Calculated properties

formula & symmetry & case & method & remark & energy relative to the most stable mid-terrace site [eV] \\
\hline
Co & Fm-3m & adsorbed atomic N on the (111) surface, unreconstructed, with the B step (close-packed, with a triangular microfacet), on the vicinal (332) surface with terraces 11.3 Å wide, one N per 7.3 Å of step, with N in the terrace's middle, in an fcc hollow, bonded to 3 Co of the terrace & GGA-PBEsol & not checked against measurements; on a coarse k-mesh; may be a saddle & 0.20 \\